Calculated properties

At the PBEsol level, Ta2GaSi (P63/mmc) shows an enthalpy of formation of -0.06 eV/atom.